Calculated properties

the reaction (CH3)3CNH2* → CH3C(CH2)(CH3)NH2* + H* on Rh(111) precovered with 3.0 CH2CHCH2 per nm², 1.01 nm² cell by rev-vdW-DF2 → breaking C-H bond distance at the TS 1.52 Å, magnitude of the imaginary frequency at the transition state in the rigid-slab approximation 945 cm⁻¹, net QTAIM charge on the adsorbate in the transition state 0.06 e, ZPE correction to the forward barrier -0.17 eV